Simulation summary

amorphous Al2O3 at zero adsorbate coverage, reaction Al* + Hhfac(g) → Al(hfac)* + H* (on O) at a top Al atom (originally bonded to 3 O), periodic surface cell, 1.11 nm² in area | ωB97M-V//r²SCAN+rVV10 (remark: not checked against measurements; one patch of a glass that a learned potential made) | reaction energy of ligand uptake -3.14 eV
amorphous HfO2 with 6.7 F/nm², reaction Hf* + F* + SiBr4(g) → HfBr* + SiFBr3(g) at a top Hf atom (originally bonded to 5 F and 1 O), periodic surface cell, 1.19 nm² in area | rev-vdW-DF2//r²SCAN+rVV10 (remark: not checked against measurements; one patch of a glass that a learned potential made; the surface is metastable, as it has a lower form) | reaction energy of ligand uptake -0.29 eV